Computed values

Σ3 (111)[11̄0] symmetric tilt CSL boundary in CsCl-type RhAl with Rh substituted by Ru, A = 0.61 nm² per solute
functional: RPBE
remark: not checked against measurements
lowest segregation energy, referenced to a substitutional site in bulk RhAl (negative values favour segregation): 0.27 eV